Cl-decorated (20$\bar{2}$3) grain boundary of Ru (interstitial site no. 2) by PET-MAD (a learned potential) -> E$_{seg}$ per defect -0.658 eV, GB energy 1.18 J/m2, excess volume ΔV/A 0.722 angstrom
Ru (10$\bar{1}$3) grain boundary with interstitial S at site 1 and substitutional C at the loose site by r²SCAN (CP2K, on a learned potential's structure) -> specific resistance 0.6835 fΩ m²
N migration along the Si⁰–Si²⁺–O path at the Si(111)/SiO$_2$ interface under -7.0% strain (model A, entry 8, Si–Si distance 2.41 Å, Si–O–Si angle 130°) by PET-MAD (a learned potential) -> formation energy with respect to the atom in crystalline silicon -2.10 eV, reaction energy of the hop 5.03 eV
AlH insertion into H$_3$Si-Cl by MP2 (PySCF) -> prereactive complex binding energy 13.65 kJ mol⁻¹, barrier to insertion 34.01 kJ mol⁻¹, E(products) − E(reactants) -192.44 kJ mol⁻¹